Simulation summary

## H-covered InN(000-1) surface, reaction CH3(g) + H* → CH4(g) (abstraction by a radical) at a surface N atom, H on three top atoms in four, 1.30 nm² cell
r²SCAN+rVV10 results
TS distance between the C and H atoms that become bonded: 1.31 Å
d(N–H) at the TS (bond cleaved): 1.28 Å
lower bound on the imaginary vibrational wavenumber of the transition state: 1448 cm⁻¹